According to HSE06, a neutral Cu interstitial in CuPS (Pnma) (24-atom cell, from the pure elements) (remark: doubtful: it includes the strain energy of another functional's geometry) has a ΔE$_f$ of 1.7 eV. At the r2SCAN+SOC level, a neutral Mg vacancy defect (v$_\text{Mg}$) (site 5 of 5) in Mg$_{14}$AgIn (P4/mmm) (32-atom cell, from the pure elements) (remark: doubtful: it includes the strain energy of another functional's geometry) shows a ΔE$_f$ of 0.9 eV.